DFT results

We ran GGA-PBE on the (100) face of B11 TiCu (7.8 Å slab) and found that its average nearest-neighbour interatomic distance is 2.583 Å, its separation of the film's two opposite outermost atomic planes is 6.162 Å and its shortest interatomic distance d_min is 2.535 Å.
When bismuth replacing lead (Bi_Pb) in O6 Pb2 Ti1 Zr1 (I4mm) (dopant: Bi, 12.5%) is calculated with GGA-PBE, the lattice parameter along the a axis is 5.726 Å, the c-axis lattice parameter is 8.577 Å, the doped-site bond distance d_avg, averaged over the 4 nearest neighbours is 2.310 Å and the volume change per atom is -0.095 %.
We ran GGA-PBEsol on the (010) face of Co1 Fe1 (Cmmm) (12.0 Å slab) and found that its N(E) within ~0.2 eV of EF is 0.946 states/eV per atom, its spin polarisation in the vicinity of the Fermi level is -63.30 % and its maximum spin magnetic moment on a single atom is 2.789 Bohr magnetons.
We ran GGA-PBEsol on potassium replacing cesium (K_Cs) in Cs1 O6 Os2 (I4_1/amd) (1 of 4 replaced) (remark: doubtful: it includes the strain energy of another functional's geometry) and found that its energy of substitution is 0.52 eV.